Calculated properties

NaLiCdO2 [P3m1] was studied in DD-r2SCANH with spin-orbit coupling, where its DD-r²SCANH direct–fundamental gap difference E$_{g}$,dir − E$_{g}$ equals 0.00 eV.